DFT results

amorphous HfO2 with 6.7 OH per nm², then modified (added HCl: 5.0 per nm²), recoil ejection of HfCl2 from the surface, single trajectory, 7.127 eV kick to the whole HfCl2 group along the outward normal (4 Hf-O and 1 Hf-Cl surface bonds, Hf 1.85 Å below the topmost atom), 1.19 nm² cell at 0 K, fragment taken as the kicked atoms with the ligands they carried, less any lost on the way by r2SCAN molecular dynamics (remark: may be off, as the trajectory didn't conserve energy well; a learned potential made the glass) => restoring force on the departing fragment at 391.3 fs -0.11 eV/Å, restoring force on the departing fragment at 488.8 fs -0.09 eV/Å, restoring force on the departing fragment at 581.8 fs -0.11 eV/Å